We ran GGA-PBEsol on Cr2VNb2N5 (P-1) (C2/m-ordered) and found that its calculated band-gap energy is 0.00 eV.
We ran GW (G0W0@r2SCAN) on Ca2HfTiO6 (I4/m) (at 3 gigapascals) and found that its calculated band-gap energy is 4.96 eV.
When NbV4Rh (F-43m) (uniaxial strain ∥ [001]: +3%, transverse dimensions constant) is calculated with LDA, the calculated band-gap energy is 0.00 eV.
We ran HSE12 on MgMnCoPt (P-42m) and found that its calculated band-gap energy is 0.00 eV.